Compound  Space group  System  Theory  Remark  Result
Sc2CrC2  C2/m, no. 12  (001) surface plane, 5.5 Å film  HSE  -  theoretical band gap 0.0 eV
VCo4Ga3  I4/mmm, no. 139  (100) surface plane, 10.0 Å film  GGA-PBEsol  -  magnetic moment 0.0 μB/atom
RhCu3  I4/mmm, no. 139  -  HSE  -  theoretical band gap 0.0 eV
Ru4Pt3  I4/mmm  (110) surface, 9.5 Å film  DFT-LDA  doubtful: it includes the strain energy of another functional's geometry  surface energy 3.4 J/m2